DFT results

C₁₀H₁₈CoN₂O₈ (P2₁/c) was studied in r²SCAN+rVV10, where its hole mass (along c) equals 2.7 m_e. Within r²SCAN+rVV10, PdRbS₄V (I4/mcm) is found to have a hole mass (in the ab plane) of 11 m_e and a hole mass (along c) of 1.3 m_e. Cl₆LiRbTh (P3̄1c) was studied in r²SCAN+rVV10, where its hole mass (in the ab plane) equals 23 m_e and its hole mass (along c) equals 29 m_e. Na3La2HoSe6 (C2/m) was studied in r²SCAN+rVV10, where its hole mass (normal to the ab plane) equals 0.78 m_e, its hole mass (along b) equals 1.9 m_e and its hole mass (along a) equals 2.0 m_e. S₄ScTl₂Y (P2/m) was studied in r²SCAN+rVV10, where its hole mass (normal to the ab plane) equals 0.18 m_e, its hole mass (along b) equals 0.66 m_e and its hole mass (along a) equals 0.67 m_e. F₄O₂TeTl₂ (C2/m) was studied in r²SCAN+rVV10, where its hole mass (along b) equals 0.89 m_e, its hole mass (at 10° from the normal to the bc plane) equals 5.7 m_e and its hole mass (at 10° from c) equals 8.1 m_e. Within r²SCAN+rVV10, BaBr₆Th (Pmma) is found to have a hole mass (along b) of 2.2 m_e, a hole mass (along a) of 5.7 m_e and a hole mass (along c) of 7.6 m_e. Within r²SCAN+U+rVV10, CdCl₆Mn₂ (C2/m) is found to have a hole mass (along b) of 0.85 m_e and a hole mass (along c) of 8.4 m_e. Within r²SCAN+rVV10, C₁₀H₂₄BrN₂NaO₅ (C2) is found to have a hole mass (along b) of 9.9 m_e. BaNa₂O₇Ta₂ (I4/mmm) was studied in r²SCAN, where its hole mass (in the ab plane) equals 2.2 m_e and its hole mass (along c) equals 18 m_e. ClHIPu (R3m) was studied in r²SCAN+rVV10, where its hole mass (in the ab plane) equals 26 m_e. Within r²SCAN+rVV10, Br₆InNpPb (P3̄1c) is found to have a hole mass (in the ab plane) of 17 m_e.